DFT results

Y4AlGaN6 [C2/m]
functional: DFT-r2SCAN
avg. distance from Al to its 6 NNs: 2.202 Å
avg. distance from Ga to its 6 NNs: 2.356 Å